* tetragonal RuRh₂Ga₃ in P4/mmm: GGA-PBEsol V/N 13.4 Å3/atom
* hexagonal Sr₂Pt₃Zn₆ in P6̄2m, (101̄0)-oriented surface, 6.7 Å film: r2SCAN+SOC work function φ 3.17 eV